Calculated properties

Within rev-vdW-DF2, an Al/Cu-terminated η2-CuAl(001) slab (axes b < c < a) with adsorbed CH (1.23 nm² cell) (remark: not checked against measurements; the surface itself rearranges; at best metastable in rev-vdW-DF2; lies above a mixture of thinner and denser layers in rev-vdW-DF2) is found to have an integral formation energy per adsorbate at 10.6 nm⁻², CH4(g)/H2(g) references of 1.93 eV. Er on Ga's site in zinc-blende GaSb [F-43m] (neutral, Er relaxed off the site, like an interstitial beside a vacancy) was studied in GGA-PBEsol (remark: from a small supercell, whose images affect the defect strongly; the host's gap nearly or wholly closes in this functional), where its spring constant for stretching between erbium and each of the 3 closest gallium atoms adjacent to it or to its initial position equals 3.0 eV/Å², its spring constant for stretching between erbium and each of the 3 closest antimony atoms adjacent to it or to its initial position equals 4.1 eV/Å², its Er–Sb bond-stretching force constant (4th to 6th closest Sb atoms among the neighbours of Er and of its original site) equals 1.6 eV/Å² and its radial force constant for the 7th shortest Er–Sb contact (counting Sb atoms neighbouring Er or its unrelaxed site) equals 0.3 eV/Å². Within r²SCAN+rVV10, a 6-layer stack of WS2 in AbA BcB AbA BcB CaC AbA stacking (sites lettered from the bottom, anions in capitals) (remark: not checked against measurements) is found to have an interlayer binding energy per unit area per interface of 22.39 meV/Å^2. The reaction O-SiH2(NMe2)* + H2O → O-SiH2(OH)* + HNMe2 (co-reactant's ligand exchange; following O-H* + SiH2(NMe2)2 → O-SiH2(NMe2)* + HNMe2; the grafted Si is bonded to one O of the surface) on (101)-oriented alpha-cristobalite SiO2 with a silanol number of 4.9 OH/nm2 (all single silanols) (1.63 nm² cell) was studied in transition-state theory on r²SCAN+rVV10 (remark: this method missed its lab check on barriers), where its log10(k_f/s⁻¹) at 300 °C starting from the adsorbed pre-reaction complex equals 6.7 and its log10(k_f/s⁻¹) at 400 °C starting from the adsorbed pre-reaction complex equals 7.3. A Ga atom (bonded to 4 O; 2.70 Å from the defect) at interstitial H (charge -1; as H on metal; nearest metals Zn at 1.6 Å, Ga at 1.8 Å, Ga at 2.7 Å, Ga at 2.8 Å and Ga at 2.8 Å) in amorphous Ga-Zn oxide (Ga:Zn = 5:1) was studied in HSE06 on r²SCAN geometries (remark: such values missed their lab check; a learned potential made the glass; usually not the lowest form at this charge), where its ⁷¹Ga QCC (C_Q) equals 8.6 MHz. Ag on the Hf site in HZO [#4] (an ordered alloy, with the pure elements as reservoirs) was studied in rev-vdW-DF2 with HSE06 band edges (remark: not checked against measurements), where its defect formation enthalpy with the Fermi energy at midgap equals 10.14 eV and its q minimizing the formation energy E_f(q) at E_F = E_g/2 above the VBM equals -2 e. Within G0W0@ωB97X-D3(BJ)//ωB97X-D3(BJ), gaseous Mo(C2H4)(CO) (name: carbonyl(ethylene)molybdenum) (remark: not checked against measurements; a ground state's spin is unsure) is found to have an ionisation energy of occupied level 13, counted from the highest, degenerate levels grouped of 19.0 eV, an ionisation energy of occupied level 14, counted from the highest, degenerate levels grouped of 19.0 eV, an ionisation energy of occupied level 15, counted from the highest, degenerate levels grouped of 19.1 eV, an ionisation energy of occupied level 16, counted from the highest, degenerate levels grouped of 23.5 eV and an ionisation energy of occupied level 17, counted from the highest, degenerate levels grouped of 35.1 eV. Within B2GP-PLYP-D3(BJ)//ωB97X-D3(BJ), the gas-phase dissociative electron attachment e⁻ + Sc(NHMe)3 → Sc(NHMe)2 + NHMe⁻ (remark: not checked against measurements) is found to have a reaction threshold energy from thermochemistry at 0 K of 3.66 eV.